Calculated properties

Within PET-OMAD-S (machine-learned potential), Cd4CaSr3P6 (Cm, #8) is found to have a bulk modulus of 55 GPa.
Pd7NiPt2La2 (C2/m, #12) was studied in r2SCAN meta-GGA, where its bulk modulus equals 151 GPa.
RuOsNa2F12 (C2, #5) was studied in SevenNet-0 (machine-learned potential), where its bulk modulus equals 13 GPa.
YScGa (Pnma) was studied in DFT (PBEsol), where its bulk modulus equals 67 GPa.
Within DFT (PBEsol), Sn2ZnGd (P4/nmm, #129) is found to have a bulk modulus of 67 GPa.
Ir2HfSc2 (P-3m1, #164) was studied in DFT (PBEsol), where its bulk modulus equals 146 GPa.
Within DFT (PBEsol), SnGaAu4Sb2 (I4/mmm, #139) is found to have a bulk modulus of 90 GPa.
Within SevenNet-0 (machine-learned potential), Al8As3PSb4 (C2, #5) is found to have a bulk modulus of 62 GPa.
NiCo5Cr2 (I4/mmm, #139) was studied in MEAM (force field), where its bulk modulus equals 212 GPa.
Within MACE-MPA-0 (machine-learned potential), InTlK4Cl6 (C2/m, #12) is found to have a bulk modulus of 17 GPa.
Within rVV10, TiZrHf2Se8 (C2/m, #12) is found to have a bulk modulus of 35 GPa.
Within PET-OMAD-S+D3(BJ) (machine-learned potential), Ga2S2Te (Cc) is found to have a bulk modulus of 35 GPa.
AlNiCoNb (F-43m, #216) was studied in DFT (PBEsol), where its bulk modulus equals 203 GPa.
CuNiTi4 (P4/mmm, #123) was studied in MACE-MPA-0 (machine-learned potential), where its bulk modulus equals 147 GPa.
Ta2HfSiGe (Pmc21, #26) was studied in r2SCAN meta-GGA, where its bulk modulus equals 192 GPa.
Within MACE-MPA-0 (machine-learned potential), Pd2PtIrCo4Si4 (I-42m, #121) is found to have a bulk modulus of 169 GPa.